According to rev-vdW-DF2, the reaction PtCl2* + H* → PtCl* + HCl* on Si-terminated PtSi(011) (axes b < a < c) (remark: the saddle is only one stage's, and another may be higher; DFT didn't follow the whole path) has a r(Pt···Cl) of the scissile bond in the transition structure of 3.27 Å, a transition-state Cl–H distance for the bond being formed of 1.30 Å, a modulus of the imaginary harmonic frequency of the transition structure on a rigid slab of 27 cm-1, a net adsorbate charge at the transition state from Bader analysis of -1.20 e and a ZPE correction to the forward barrier of -0.03 eV.